Computed values

| formula | space group | case | method | remark | result |
|---|---|---|---|---|---|
| CaYSn2 | Amm2 | - | HSE06 | - | density of states N(E) averaged over approximately EF ± 0.2 eV 0.512 states/eV per atom; mean carrier speed at the Fermi energy 4.705 10⁵ m/s |
| In5Sn | C2/m | - | HSE06 | - | density of states N(E) averaged over approximately EF ± 0.2 eV 0.394 states/eV per atom |
| BaMn2SbAs | I4mm | - | PBEsol | not the ground state | density of states N(E) averaged over approximately EF ± 0.2 eV 0.689 states/eV per atom; spin polarization P close to the Fermi level -16.96 %; G_Hill 39.45 GPa; Young's modulus (Voigt–Reuss–Hill average) 99.82 GPa; elastic constant C11 114.6 GPa; elastic constant C12 55.02 GPa |
| TiSi | Cmcm | - | r2SCAN+SOC | - | density of states N(E) averaged over approximately EF ± 0.2 eV 0.353 states/eV per atom; mean carrier speed at the Fermi energy 3.397 10⁵ m/s |
| TiPdGe | P-62m | +3.6% biaxial strain in the (0001) plane | PBEsol | - | density of states N(E) averaged over approximately EF ± 0.2 eV 0.439 states/eV per atom; ΔE vs. the undeformed cell 17.61 meV per atom; average in-plane stress (tensile positive) 4.685 GPa |
| IrPt2 | I4/mmm | - | PBEsol | - | density of states N(E) averaged over approximately EF ± 0.2 eV 1.728 states/eV per atom; mean carrier speed at the Fermi energy 3.754 10⁵ m/s; Drude plasma energy ħω_p averaged over directions 7.870 eV; intraband plasma energy for polarisation parallel to the basal plane 7.862 eV; free-carrier plasma energy in the c direction 7.887 eV; orientationally averaged ρλ figure of merit 3.874 10⁻¹⁶ Ω m² |
| Cu3Si | I4/mmm | - | vdW-DF-cx | - | density of states N(E) averaged over approximately EF ± 0.2 eV 0.234 states/eV per atom; mean carrier speed at the Fermi energy 8.902 10⁵ m/s |
| ScNiMg | P-62m | - | HSE06 | - | density of states N(E) averaged over approximately EF ± 0.2 eV 0.633 states/eV per atom |
| In2BiSe | R-3m | - | rev-vdW-DF2 | - | density of states N(E) averaged over approximately EF ± 0.2 eV 0.488 states/eV per atom; mean carrier speed at the Fermi energy 8.107 10⁵ m/s |
| Sr3Ga2SnPb | Imm2 | - | r2SCAN+SOC | - | density of states N(E) averaged over approximately EF ± 0.2 eV 0.277 states/eV per atom |
| W2IrRh | Cmmm | - | OFR2 | - | density of states N(E) averaged over approximately EF ± 0.2 eV 0.479 states/eV per atom; mean carrier speed at the Fermi energy 6.749 10⁵ m/s |
| CuPt4 | I4/m | - | PBEsol | - | density of states N(E) averaged over approximately EF ± 0.2 eV 1.262 states/eV per atom; G_Hill 71.61 GPa; Young's modulus (Voigt–Reuss–Hill average) 197.0 GPa; elastic constant C11 338.2 GPa; elastic constant C12 216.1 GPa; elastic constant C13 237.2 GPa |